Simulation summary

crystal & space group & case & experiment & method & result \\
\hline
V-phase Ti$_4$Ni$_4$Si$_7$ & - & neutral titanium vacancy (V$_{Ti}$) & - & DFT (r2SCAN) & change in total cell magnetization due to one vacancy 0.00 μ_B \\
Ag2HgSnTe4 & I-42m & - & - & r²SCAN+rVV10 & calculated E$_g$ 0.0 eV \\
Hf$_3$SiC & Cmcm & - & - & DFT (r2SCAN) & atomic volume 16 Å³ per atom \\
NbMoO$_4$ & Cmmm & double counting: fixed, kelvin: 600 & - & r²SCAN+DMFT at 600 K with a fixed double counting, paramagnetic & DMFT bandgap E$_g$ in the PM phase 0.0 eV; largest screened local moment along one axis from paramagnetic DMFT 2.44 μ_B; highest DMFT-calculated instantaneous local moment along the quantization axis 2.69 μ_B \\
FePt4 & I4/m & (121) surface & - & DFT (r2SCAN) & surface energy per unit area 1.6 J m-2 \\
La$_2$NiSn$_4$ & Amm2 & (113)-oriented surface, no spin & - & DFT (r2SCAN) & surface energy per unit area 0.8 J m-2 \\
B1 hafnium nitride & - & - & bulk modulus = 260 GPa & DFT (r2SCAN) & K$_0$ 284 GPa \\
Y4Rh9Si5 & R-3m & - & - & DFT (r2SCAN) & atomic volume 16 Å³ per atom \\
Y$_3$GeN$_2$ & P6$_3$/mmc & - & - & DFT (r2SCAN) & modulus of rigidity (G) 82 GPa; elastic modulus 203 GPa \\
In$_2$HfBr$_6$ & R-3 & - & - & r²SCAN+rVV10 & density 5.19 g/cm³; energy above the convex hull of competing phases 5 meV per atom; cohesive energy 3.56 eV per atom \\
V$_2$MoRe & Fm-3m & - & - & DFT (r2SCAN) & ΔE$_f$ -0.3 eV per atom \\
Mg$_2$Mn$_3$O$_8$ & P6$_3$mc & (10-10)-oriented surface & - & r²SCAN+U & surface energy per unit area 1.3 J m-2 \\
Cs2Sn2O3 & Pnma & - & - & DFT (r2SCAN) & modulus of rigidity (G) 8 GPa; elastic modulus 20 GPa \\
HfSe2 & P-3m1 & interstitial C & - & r²SCAN+rVV10, against HSE06's band edges & E$_C$ − E$_D$ 1.10 eV; distance of the deepest charge transition level from the closer band edge 0.06 eV \\
SrSeO$_4$ (strontium selenate) & I4$_1$/a & - & SrSeO4 (P21/c): density = 4.25 g/cm³ & DFT (r2SCAN) & density 4.59 g/cm³; energy above the convex hull of competing phases 9 meV per atom; cohesive energy 4.46 eV per atom \\
Li2Sn2Se3 & C2/m & (40-1) surface & - & r²SCAN+rVV10 & surface energy per unit area 0.4 J m-2 \\
RhPdB & Pmmn & - & - & r²SCAN+rVV10 & density 9.95 g/cm³; cohesive energy 5.82 eV per atom; DOS at the Fermi level 0.307 per eV per atom \\
Ag$_3$BiTe$_4$ & P-1 & (001)-oriented surface & - & r²SCAN+rVV10 & surface energy per unit area 0.5 J m-2 \\
Ca2CoTaO6 & P2_1/m & - & - & r²SCAN+U & atomic volume 12 Å³ per atom \\
rock-salt ZrC & Fm-3m & - & shear modulus = 162 GPa (298 K), Young's modulus = 400 GPa (298 K) & r²SCAN+rVV10 & modulus of rigidity (G) 174 GPa; elastic modulus 419 GPa \\
NaBiTe$_2$ & R-3m & (10-17)-oriented surface & - & DFT (r2SCAN) & surface energy per unit area 0.3 J m-2 \\
AsSe2 & C2 & (001) surface & - & band alignment in G0W0 (on r²SCAN's bands) & G0W0 ionization potential of the most stable surface 5.94 eV; electron affinity χ at the G_0W_0 level 3.98 eV \\
Al$_2$SiTe & I-42d & - & - & hybrid DFT (HSE06) & calculated minimum vertical gap between the valence and conduction bands 1.58 eV \\
Be$_2$SnSiAs$_4$ & I-4 & substitutional manganese on the silicon site (Mn$_{Si}$) & - & r²SCAN, against HSE06's band edges & E$_C$ − E$_D$ 1.31 eV; acceptor level above the VBM 0.39 eV; distance of the deepest charge transition level from the closer band edge 0.39 eV; defect emission peak energy 0.75 eV; classical capture barrier 0.78 eV \\